r2SCAN meta-GGA run on Mg3Zn5S6Te2 (space group P3m1, #156) finished: bulk modulus = 61 GPa
MACE-MPA-0 (machine-learned potential) run on CrPd2Cu (space group Fmmm) finished: bulk modulus = 140 GPa